Simulation summary

With HSE06, we obtain for the S_O-Li_i complex in baddeleyite-type HfO2 (remark: some electrons of S_O–Li_i(0) may be the host's own; a level of S_O–Li_i may be missing) a net spin moment (charge 0) of 1 μB.